Calculated properties

## a-In–Ga–Zn–O with cation ratio In:Ga:Zn = 1:1:2, H atom (of a hydroxyl; nearest O at 0.979 and 1.78 Å; its O has Zn at 1.96 Å (which has 4 O), In at 2.13 Å (5 O)) at interstitial H (charge +1; as a hydroxyl; nearest metals Zn at 2.3 Å, In at 2.5 Å, Zn at 2.6 Å, In at 2.7 Å and Zn at 3.2 Å)
r²SCAN results
remark: such values missed their lab check, which had only other elements; a learned potential made the glass
²H QCC (C_Q): 0.247 MHz
quadrupolar asymmetry: 0.10

## Si3N4, knocked-on nitrogen atom, β-Si3N4 structure, on a threefold axis, bonded to 3 Si, 182-atom cell at 0 K, kicked about 3° off [-1010], 50° from pointing at a bonded neighbour, on a line that passes 1.3 Å from the Si atom 1.1 Å ahead, one trajectory after a recoil of 14.3 eV
r²SCAN molecular dynamics results
PKA displacement magnitude Δr(t = 28.04 fs): 2.12 Å
PKA displacement magnitude Δr(t = 41.48 fs): 2.21 Å
PKA displacement magnitude Δr(t = 59.02 fs): 2.21 Å
PKA displacement magnitude Δr(t = 87.09 fs): 1.91 Å
PKA displacement magnitude Δr(t = 132.04 fs): 1.28 Å
PKA displacement magnitude Δr(t = 195.2 fs): 1.42 Å

## TaC in Fm-3m, Al incorporated on the Ta sublattice (Al_Ta), rich limits set by the pure elements or spontaneous vacancies, ignoring other compounds
optB86b-vdW on r²SCAN geometries results
remark: not checked against measurements
Al impurity formation energy in the Ta-rich limit, referenced to bulk Al: 0.82 eV
Al impurity formation energy in the C-rich limit, referenced to bulk Al: 0.22 eV

## AlMe2Cl adsorbed on hydroxylated wurtzite ZnO(0001), with 5.6 bridging OH per nm², coverage 0.92 per nm², intact
RPA+rSE@PBEsol//r²SCAN+rVV10 results
remark: not checked against measurements; the slab has an unscreened polarization field; counts from the monomer, though the vapour can be largely dimers; at best metastable, as a reacted form is lower in r2SCAN+rVV10; a bond of the surface opens
electronic adsorption energy ΔE_ads, exothermic negative: -2.92 eV